PBEsol run on La5Se5S2 (space group C2/m) finished: magnetic moment = 0.0 μB/atom
r2SCAN+rVV10 run on In2AlSb3(1 0 0) slab (space group I-4m2) finished: γ_surf = 0.6 J/m²
r2SCAN run on Sr3Pr4O9 (space group P-3m1) finished: formation energy from the elements = -3.3 eV/atom
HSE06 with spin-orbit coupling where it matters, averaged at 300 K run on AlGeSe (space group R-3m), carriers: holes finished: direction-averaged hole mass from HSE06 = 0.27 m_e
r2SCAN run on ThMgAl44Si14 (space group P2) finished: formation energy from the elements = 0.1 eV/atom
SCAN run on Cu9O2 (space group C2/m) finished: magnetic moment = 0.0 μB/atom
r2SCANh run on Y4Ta12O35Se (space group Cm) finished: bandgap calculated with spin–orbit coupling (SOC) = 2.44 eV, ρ_calc = 8.09 g/cc, ΔE vs. competing phases = 39 meV atom⁻¹
r2SCAN run on Ti3Os4Ge (space group Im-3m) finished: shear modulus = 144 GPa, modulus of elasticity in tension = 366 GPa
the study of a defect (r2SCAN, against HSE06's band edges) run on LaYTiO5 (space group Pnma), Al on Ti's site finished: dopant defect formation energy with EF at the centre of the gap = 0.22 eV
r2SCAN run on CaHfSb2 (space group R-3m) finished: mean atomic volume = 28 Å³/atom
r2SCAN run on MnGe (space group P63/mmc) finished: mean atomic volume = 16 Å³/atom
r2SCAN run on BiPaO4 (space group I4_1/amd) finished: magnetic moment = 0.0 μB/atom
MS2 run on LaIn3 (space group Pm-3m) finished: magnetic moment = 0.0 μB/atom
r2SCAN run on Na7GdBe8GaO4(AsO4)7 (space group C2) (remark: the magnetic order is undecided) finished: magnetic moment = 0.1 μB/atom
r2SCAN run on Ba2Sr3Rh9P7 (space group P-6), (12-30) surface finished: γ_surf = 0.9 J/m²
r2SCAN run on Co8Ge(1 0 0) slab (space group I4/mmm) finished: γ_surf = 2.2 J/m²